DFT results

| Compound | System | Method | Remark | Formation energy [eV] |
|---|---|---|---|---|
| stannite-type copper cadmium tin sulfide | neutral vacant Cd site, supercell size: 32 atoms, reference: pure elements | MACE-MPA-0 (machine-learned potential) | - | 1.82 |
| cubic tungsten(VI) oxide | neutral vacant W site, supercell of 32 atoms, under tungsten-rich conditions | PBE | doubtful: it includes the strain energy of another functional's geometry | 17.82 |